Calculated properties

## normal spinel MgAl2O4, As in an interstitial position
r2SCAN results
remark: the guest may have taken a host atom's site
net atomic charge of As from Bader analysis, defect charge state -3: -2.22 e

## YAG (Y3Al5O12) (space group No. 230), O-site As
r2SCAN results
net atomic charge of As from Bader analysis, defect charge state +5: 1.65 e
net atomic charge of As from Bader analysis, defect charge state +4: 1.03 e
net atomic charge of As from Bader analysis, defect charge state +3: 0.45 e
net atomic charge of As from Bader analysis, defect charge state +1: -0.85 e
net atomic charge of As from Bader analysis, defect charge state 0: -1.39 e
net atomic charge of As from Bader analysis, defect charge state -1: -1.95 e

## hexagonal BN, B-site As
r²SCAN+rVV10 results
net atomic charge of As from Bader analysis, defect charge state +2: 2.42 e
net atomic charge of As from Bader analysis, defect charge state +1: 1.85 e
net atomic charge of As from Bader analysis, defect charge state 0: 1.58 e
net atomic charge of As from Bader analysis, defect charge state -2: 0.71 e

## Ge-I, substitutional As
r2SCAN results
net atomic charge of As from Bader analysis, defect charge state +1: -0.43 e

## diamond cubic Si (space group No. 227), As in an interstitial position
r2SCAN results
remark: may be far off, from a poor partition
net atomic charge of As from Bader analysis, defect charge state +1: -0.77 e
net atomic charge of As from Bader analysis, defect charge state 0: -0.80 e
net atomic charge of As from Bader analysis, defect charge state -1: -1.00 e

## tetragonal ZrO2, O-site As
r2SCAN results
net atomic charge of As from Bader analysis, defect charge state +7: 2.85 e
net atomic charge of As from Bader analysis, defect charge state +5: 1.70 e
net atomic charge of As from Bader analysis, defect charge state +1: -0.31 e
net atomic charge of As from Bader analysis, defect charge state -1: -1.27 e

## zinc-blende GaP, P-site As
r2SCAN results
net atomic charge of As from Bader analysis, defect charge state 0: -0.80 e

## alpha-Al2O3 (space group R-3c), interstitial As
r2SCAN results
net atomic charge of As from Bader analysis, defect charge state +3: 1.76 e
net atomic charge of As from Bader analysis, defect charge state +1: 0.43 e
net atomic charge of As from Bader analysis, defect charge state -1: -1.02 e

## alpha-Si3N4 (space group No. 159), N-site As, 6c site, 3-fold coordinated by silicon, average site–Si distance 1.73 Å
r2SCAN results
remark: may be far off, from a poor partition
net atomic charge of As from Bader analysis, defect charge state +4: 0.74 e
net atomic charge of As from Bader analysis, defect charge state +2: -0.72 e
net atomic charge of As from Bader analysis, defect charge state +1: -1.44 e
net atomic charge of As from Bader analysis, defect charge state 0: -1.90 e
net atomic charge of As from Bader analysis, defect charge state -2: -1.84 e

## tetragonal PbTiO3 (space group No. 99), Pb-site As
r2SCAN results
net atomic charge of As from Bader analysis, defect charge state +1: 1.80 e

## cubic ZnTe, Zn-site As
r²SCAN+rVV10 results
net atomic charge of As from Bader analysis, defect charge state +1: 0.25 e
net atomic charge of As from Bader analysis, defect charge state 0: 0.11 e
net atomic charge of As from Bader analysis, defect charge state -1: -0.06 e
net atomic charge of As from Bader analysis, defect charge state -3: -0.47 e